Mo2 S3 [P2_1/m] by LDA -> density of states N(E) averaged over approximately E_F ± 0.2 eV 0.456 states/eV per atom
Mg3 Pt2 Sn4 [C2/m] by PBEsol -> density of states N(E) averaged over approximately E_F ± 0.2 eV 0.376 states/eV per atom
Hf1 S3 Sn1 Te1 [P3m1] by HSE06 -> density of states N(E) averaged over approximately E_F ± 0.2 eV 0.140 states/eV per atom
Ba1 Co1 Ge2 Pb1 [I4mm] by HSE06 -> density of states N(E) averaged over approximately E_F ± 0.2 eV 0.349 states/eV per atom, isotropic shear modulus μ (Hill approximation) 34.03 GPa, aggregate Young's modulus Y (VRH) 88.08 GPa, C11 122.3 GPa, C12 44.08 GPa, C13 46.96 GPa
gray As, +1.5% [11-20] uniaxial strain by LDA (remark: doubtful: the k-mesh, or the interpolation on it, may be too coarse) -> density of states N(E) averaged over approximately E_F ± 0.2 eV 0.056 states/eV per atom
S4 Se1 Te1 Ti3 [P3m1], at 4 gigapascals by LAK -> density of states N(E) averaged over approximately E_F ± 0.2 eV 0.302 states/eV per atom
Al1 In2 Se4 [I-4], (001) in-plane biaxial strain of -0.75% by r2SCAN -> density of states N(E) averaged over approximately E_F ± 0.2 eV 0.331 states/eV per atom, strain energy E_s 0.204 meV atom⁻¹, average in-plane stress (σ_xx + σ_yy)/2 (tensile > 0) -0.170 GPa
Ru2 W3 [R-3m] by HISS -> density of states N(E) averaged over approximately E_F ± 0.2 eV 0.490 states/eV per atom
B1 C1 Fe1 Ti1 [P4/nmm] by LDA+SOC (remark: not the ground state) -> density of states N(E) averaged over approximately E_F ± 0.2 eV 0.445 states/eV per atom, max. atomic spin moment m_s 1.264 Bohr magnetons, largest orbital moment magnitude on any atom 0.040 Bohr magnetons
As2 In5 Sb3 [R-3m] by r2SCAN -> density of states N(E) averaged over approximately E_F ± 0.2 eV 0.548 states/eV per atom
Ru5 Si4 Ta1 [P4/mmm] by SOGGA -> density of states N(E) averaged over approximately E_F ± 0.2 eV 0.360 states/eV per atom
Ag5 Cu3 [I4mm] by r2SCAN -> density of states N(E) averaged over approximately E_F ± 0.2 eV 0.248 states/eV per atom, C11 141.8 GPa, C12 104.0 GPa, C13 110.2 GPa, C33 128.4 GPa, C44 50.36 GPa
B2 Ga1 O6 Sr1 [R-3] by r2SCAN -> density of states N(E) averaged over approximately E_F ± 0.2 eV 0.718 states/eV per atom
F6 Hf1 Nb1 [Fm-3m] by PBEsol (remark: doubtful: a missing or small moment may come from starting with too little spin, or none) -> density of states N(E) averaged over approximately E_F ± 0.2 eV 1.211 states/eV per atom, C11 264.7 GPa, C12 17.62 GPa, C44 -0.61 GPa
α-WP2, applied [010]–[100] shear of +3.38% by HSE06 -> density of states N(E) averaged over approximately E_F ± 0.2 eV 0.178 states/eV per atom
Au2 In1 [P6_3/mmc] by LDA -> density of states N(E) averaged over approximately E_F ± 0.2 eV 0.236 states/eV per atom
Co1 Ni2 Pt1 Si5 [Imm2], (001) in-plane biaxial strain of +3% by PBEsol -> density of states N(E) averaged over approximately E_F ± 0.2 eV 0.409 states/eV per atom, strain energy E_s 12.42 meV atom⁻¹, average in-plane stress (σ_xx + σ_yy)/2 (tensile > 0) 5.040 GPa
Ag2 Bi3 In1 [Amm2] by PBEsol -> density of states N(E) averaged over approximately E_F ± 0.2 eV 0.422 states/eV per atom
Ru1 Ta1 W6 [P4/mmm] by optB88-vdW+SOC -> density of states N(E) averaged over approximately E_F ± 0.2 eV 0.729 states/eV per atom
Mo1 Ta6 [I4/mmm], at 3 gigapascals by revTPSS -> density of states N(E) averaged over approximately E_F ± 0.2 eV 1.170 states/eV per atom
Bi1 S1 Sc2 [R-3m] by optB88-vdW -> density of states N(E) averaged over approximately E_F ± 0.2 eV 0.577 states/eV per atom, mean Fermi velocity ⟨v_F⟩ 4.031 10⁵ m/s
In2 Li1 Zn1 [R-3m] by HSE06 (remark: doubtful: the k-mesh, or the interpolation on it, may be too coarse) -> density of states N(E) averaged over approximately E_F ± 0.2 eV 0.277 states/eV per atom, mean Fermi velocity ⟨v_F⟩ 9.894 10⁵ m/s
Ag1 Sb1 Te2 [R-3m] by HSE12 -> density of states N(E) averaged over approximately E_F ± 0.2 eV 0.127 states/eV per atom
C1 In2 La6 [Fm-3m] by optPBE-vdW -> density of states N(E) averaged over approximately E_F ± 0.2 eV 1.076 states/eV per atom